Computed values

When a sheet of MoSTe (space group R3m) (2 layers) is calculated with LDA (remark: doubtful), the EA is 6.02 eV.
When the (10-11) surface of BaCd2P2 (space group P-3m1) (6.9 Å film) is calculated with RPBE, the EA is 2.33 eV.